amorphous In-Zn oxide (In:Zn = 1:3), Zn atom (neighbours O at 1.93, 1.94 and 2.04 Å; H at 1.59 Å; nearest metal Zn at 2.64 Å; 1.59 Å from the defect) at an O vacancy holding two H (charge 0; as two H on metals; the missing O was bonded to 2 In and 2 Zn; nearest metals Zn at 1.9 Å, Zn at 2.3 Å, In at 2.4 Å, In at 2.6 Å and Zn at 2.7 Å) by r2SCAN ΔSCF (remark: not checked against measurements; a learned potential made the glass; includes a lasting rearrangement of the glass) → Zn 2p core-level binding energy shift relative to the Zn average in the defect-free film 0.18 eV
amorphous InGaZnO4 with a low mass density of 4.75 g cm⁻³, Zn atom (with a share of the trapped electrons; neighbours O at 1.96 and 1.97 Å; nearest metal Ga at 2.40 Å; 4.02 Å from the defect) at an O vacancy holding one H (charge -1; as H on metal; the missing O was bonded to 1 Ga and 3 Zn; nearest metals Ga at 1.7 Å, Zn at 1.8 Å, Zn at 2.1 Å, Ga at 3.7 Å and In at 3.7 Å) by r2SCAN ΔSCF (remark: not checked against measurements; a learned potential made the glass; it may ionize in a larger cell; metals trap two of the electrons, and in HSE06 such forms are almost never as stable as charge +1; without the cell's charged background, about 0.2 eV higher per unit of positive charge) → Zn 2p core-level binding energy shift relative to the Zn average in the defect-free film -0.24 eV